Computed values

Q: What does r²SCAN give for orthorhombic Ca3SSe2 (No. 71)?
A: The static dielectric constant is 11.2.

Task: estimate the PBEsol result for CdSiN2 (I-42d) (at 20 GPa).
Answer: static dielectric constant 9.7

Task: estimate the r²SCAN result for tetragonal Ca4AsSeSCl (No. 119) (uniaxial strain ∥ [100]: +1%, transverse dimensions constant).
Answer: static dielectric constant 12.2

Q: What does r²SCAN give for tetragonal Pd2Y2O5 (No. 84)?
A: The static dielectric constant is 17.4.